Within PBE, Ir2NiCuAl4 (Cmmm) (+2.4% [010] uniaxial strain, lateral dimensions fixed) is found to have a density of states within about 0.2 eV of the Fermi level of 0.344 states/eV per atom, an energy relative to the unstrained cell of 4.843 meV/atom and a uniaxial stress, positive in tension of 4.648 GPa.
eta2-AlCu was studied in PBEsol, where its density of states within about 0.2 eV of the Fermi level equals 0.205 states/eV per atom.
Within PBE, Pd2Ni2GeSi3 (Pm) (uniaxial strain ε = -1.5% along [001]) is found to have a density of states within about 0.2 eV of the Fermi level of 0.321 states/eV per atom, an energy relative to the unstrained cell of 1.013 meV/atom and a uniaxial stress, positive in tension of -1.644 GPa.
Fe3Co (Cmmm) was studied in TPSS, where its density of states within about 0.2 eV of the Fermi level equals 0.861 states/eV per atom, its mean Fermi velocity equals 3.395 10⁵ m/s, its spin polarisation near the Fermi level equals 4.11 % and its largest spin moment on one atom equals 2.345 μB.
Within WC, NbTiN2 (P4/mmm) ((100)-plane biaxial strain: +2%) is found to have a density of states within about 0.2 eV of the Fermi level of 0.457 states/eV per atom and a mean Fermi velocity of 7.802 10⁵ m/s.
LaRh2InBi (I4mm) was studied in PBEsol, where its density of states within about 0.2 eV of the Fermi level equals 0.716 states/eV per atom.
Ti4Ru5Ni (P4/mmm) was studied in PBEsol, where its density of states within about 0.2 eV of the Fermi level equals 0.782 states/eV per atom and its spin polarisation near the Fermi level equals -12.63 %.
CrTaS4 (P-6m2) (ε_biax = +4.5% in the (0001) plane, all other strains zero) was studied in PBE, where its density of states within about 0.2 eV of the Fermi level equals 0.576 states/eV per atom.